DFT results

Crystal & Space group & System & Functional & Remark & Result \\
\hline
GaInSb₂Te₆ & Imm2 & - & GGA-PBEsol & - & theoretical density 6.752 g cm⁻³; mean nearest-neighbour (NN) spacing 2.995 Å; lattice parameter along the a axis 4.285 Å; unit cell dimension b 6.132 Å; unit-cell edge length c 22.34 Å; mean distance d_avg of the 6 nearest atoms from the Ga site 2.990 Å \\
epsilon-Au₃In & - & +1.5% equibiaxial strain in (001), other strain components zero & MACE-MPA-0 (machine-learned potential) & without LO-TO splitting & highest-frequency Γ mode without LO–TO splitting 111 cm^-1 \\